Simulation summary

SiOC(CH3)(CHC(CH3)(O))* → acac* + Si* on the Co(0001) surface, acac: acetylacetonate by harmonic transition-state theory on r2SCAN+rVV10//rev-vdW-DF2 (remark: the same calculation in rev-vdW-DF2 missed its lab check on barriers) => 200 °C forward rate constant, log10(k/s⁻¹) 8.3, 300 °C forward rate constant, log10(k/s⁻¹) 9.0, 400 °C forward rate constant, log10(k/s⁻¹) 9.5, log10 of the reverse reaction rate per site in s⁻¹ at unit coverages and 300 °C 9.6